formula & space group & case & theory & ¹³C isotropic hyperfine parameter a$_{iso}$ [MHz] & ¹³C anisotropic hyperfine parameter b (A∥ = a + 2b) [MHz] & Voronoi atomic spin population ρ [electrons] & s contribution to the site's PAW-sphere spin magnetisation [electrons] & l = 1 component of the spin population in the atom's PAW sphere [electrons] \\
\hline
C & Fd-3m & Al on C's site next to Al on C's site, charge +1, spin 1/2, about Cs symmetry, nucleus: C with 4 C at 1.50 to 1.56 Å, 1.5 Å from the atom with the most spin & hybrid DFT (HSE06) & -12.4 & 1.75 & 0.003 & -0.002 & -0.001 \\